Pd4Ag2ZnCd (P4/mmm) by PET-MAD-S 1.6 (machine-learned potential) → bulk modulus 125 GPa
Br3CsYb (Pm-3m) by DFT-HSE06 → bulk modulus 23 GPa
Mg2CrTaN4 (P2/m) by SevenNet-0 (machine-learned potential) → bulk modulus 192 GPa
CdSeO4 (cadmium selenate) (Cmcm) by DFT-PBEsol → bulk modulus 51 GPa